Computed values

Crystal, Symmetry, Case, Functional, Remark, E_surf [J/m^2]
tetragonal barium gallium germanide (BaGa2Ge2), I4/mmm, "(100) surface, 4.5 Å slab", r2SCAN+D3(BJ)-ATM, -, 0.7
CuIn3, P21/m, "(110) surface, 3.5 Å film", r2SCAN+D4, -, 0.7
tetragonal intermetallic Pd2InAl (110), P4/mmm, 17.3 Å slab, HISS, doubtful: it includes the strain energy of another functional's geometry, 1.2
orthorhombic Cu2SiSeTe2 (100), Cmc21, 12.2 Å slab, r²SCAN, -, 0.2
orthorhombic Hf3Rh2PdGaAl2 (010), Amm2, 6.2 Å slab, r²SCAN, -, 2.3
tetragonal cobalt gallium germanide (Co5Ga4Ge), P4/mmm, "(110) surface, 8.0 Å slab", HSE06, doubtful: it includes the strain energy of another functional's geometry, 0.9
tetragonal intermetallic AgCu9 (101), P4/mmm, 7.7 Å slab, r²SCAN, -, 1.6
monoclinic RhBi2 (010), -, 13.6 Å slab, HSE06, doubtful: it includes the strain energy of another functional's geometry, 0.8
monoclinic iron niobium oxide (FeNb2O6), C2/m, "(010) surface, 7.5 Å slab", SevenNet-0 (machine-learned potential), -, 0.6
Rh2In2Sn, P4/mbm, "(100) surface, 10.6 Å film", vdW-DF-cx, doubtful: it includes the strain energy of another functional's geometry, 1.5
β-Na2ThF6 (10-10), -, 10.4 Å slab, HSE06, -, 0.2
trigonal titanium platinum nickel silicide (Ti3Pt2NiSi3), P3m1, "(11-20) surface, 8.1 Å slab", PBEsol, -, 2.3
trigonal intermetallic Ta2W (10-10), P-3m1, 7.9 Å slab, PET-OMat-S (machine-learned potential), -, 2.9
CaGa2Al2, P4/nmm, "(100) surface, 6.4 Å film", PBEsol, -, 0.9
rhombohedral indium tin iodide (InSnI3), R-3, "(11-20) surface, 8.0 Å slab", PBEsol, -, 0.1
orthorhombic Cu2GeSSe2 (100), Cmc21, 17.3 Å slab, HSE06, -, 0.1